Simulation summary

| Formula | Symmetry | System | Theory | Result |
|---|---|---|---|---|
| wurtzite GaN | P6₃mc | nearest-neighbor Zn_Ga–Mn_Ga pair, charge -1, spin 2, about Cs symmetry, nucleus: Ga with 4 N at 1.91 to 1.96 Å, 3.17 Å from the atom with the most spin, mean of 2 alike | r2SCAN on HSE06 geometries | quadrupole coupling eQVzz/h of ⁶⁹Ga -7.73 MHz; net spin on the atom (in its Voronoi cell) 0.015 electrons |
| beta-Ga2O3 | C2/m | Ca on Ga's site next to Sn on Ga's site, charge +1, spin 1/2, on the Ga site with 6 O at a mean 2.00 Å and the Ga site with 6 O at a mean 2.00 Å, about C1 symmetry, nucleus: Ga with 6 O at 1.93 to 2.06 Å, 2.06 Å from the atom with the most spin | DFT-HSE06 | quadrupole coupling eQVzz/h of ⁶⁹Ga 14.5 MHz; field-gradient asymmetry η 0.72; net spin on the atom (in its Voronoi cell) -0.005 electrons; net s spin on the atom (in its PAW sphere) -0.003 electrons; net p spin on the atom (in its PAW sphere) -0.005 electrons |